DFT results

Formula & Symmetry & Functional & Remark & Formation energy [eV atom⁻¹] \\
\hline
Sr2AlNbO6 & I4/m & DFT (LDA) & doubtful: it includes the strain energy of another functional's geometry & -3.42 \\